Calculated properties

crystal	symmetry	case	functional	remark	result
amorphous Ga-Zn oxide (Ga:Zn = 5:1)	-	O atom (bonded to 3 Ga; 3.92 Å from the defect) at an O vacancy (charge +2; the missing O was bonded to 3 Ga; nearest metals Ga at 1.9 Å, Ga at 2.6 Å, Ga at 2.8 Å, Ga at 3.0 Å and Ga at 3.0 Å)	r²SCAN	not checked against measurements; a learned potential made the glass; includes a lasting rearrangement of the glass; without the cell's charged background, about 0.2 eV higher per unit of positive charge; with the core hole its sign may differ	initial-state O 1s binding-energy shift (relative to its element's mean in the defect-free film) -0.12 eV; initial-state O 1s binding-energy shift (relative to the same atom without the defect) -0.14 eV
the gas-phase protolysis Ir(MeCp)(cod) + N2H4 → Ir(NH2NH)(cod) + MeCpH	-	MeCpH: 1-methylcyclopentadiene, cod: 1,5-cyclooctadiene	PBE0-D3(BJ)//ωB97X-D3(BJ)	the same calculation in ωB97M-V missed its lab check on activation energies; the saddle lies below the separated products	activation enthalpy at 298 K (from separated reactants, singlet path) 112.4 kJ/mol
TaSi2	P6222	Be on Ta's site, rich limits set by the pure elements or spontaneous vacancies, ignoring other compounds	optB86b-vdW on r2SCAN geometries	not checked against measurements	solution energy (Ta-rich, Be from bulk Be) 3.33 eV; solution energy (Si-rich, Be from bulk Be) 1.97 eV
amorphous Ga-Zn-O with Ga:Zn = 1:2	-	O atom (neighbours Ga at 1.89 Å (which has 4 O), Zn at 1.99 Å (4 O), Zn at 2.00 Å (4 O), Zn at 2.05 Å (4 O); 3.89 Å from the defect) at an O vacancy holding one H (charge +1; as H on metal; the missing O was bonded to 1 Ga and 3 Zn; nearest metals Ga at 1.8 Å, Zn at 2.3 Å, Zn at 2.4 Å, Zn at 2.5 Å and Zn at 3.6 Å)	r²SCAN	such values missed their lab check; a learned potential made the glass	quadrupole coupling C_Q of ¹⁷O -2.09 MHz; field-gradient asymmetry η 0.07
additional Ar atom in a-TaN	-	in one cell, at the most stable site, with nearby atoms N 2.54, N 2.68, Ta 2.75, Ta 2.76, N 2.81, Ta 2.83, N 2.84, N 2.85, Ta 2.86, N 2.91, Ta 3.25, Ta 3.26, Ta 3.37, Ta 3.45, Ta 3.48 Å away, without zero-point energy	PBEsol on rescaled r2SCAN geometries	not checked against measurements; a learned potential made the glass	solution energy at the most stable site (per atom, from Ar gas) 3.02 eV
bare CoSi2(111), ending in a Si-Co-Si trilayer	-	ordered monolayer of the amine C10H6F17N (R-NH2 → RNH2*, R = 1H,1H,2H,2H-perfluorodecyl), 2.73 molecules per nm², 1 per cell	rev-vdW-DF2	this kind of calculation missed its lab check; such tilts were far too large	tilt of the tails from the surface normal 47 degrees
freestanding monolayer h-BN with Mn substituted at the B site	-	-	HSE	the conduction band edge is a weakly bound state; such values missed their lab check	transition level below conduction band (+1/0) 5.05 eV; transition level below conduction band (0/-1) 2.30 eV
amorphous In-Ga-Zn oxide (In:Ga:Zn = 1:3:6)	-	Ga atom (bonded to 4 O; 3.88 Å from the defect) at interstitial H (charge -1; as a hydroxyl; nearest metals Zn at 2.4 Å, Zn at 2.4 Å, Ga at 2.6 Å, In at 2.7 Å and Ga at 3.0 Å)	HSE06 on r2SCAN geometries	such values missed their lab check; a learned potential made the glass; metals trap two of the electrons, and in HSE06 such forms are almost never as stable as charge +1; includes a lasting rearrangement of the glass	quadrupole coupling C_Q of ⁷¹Ga 13.8 MHz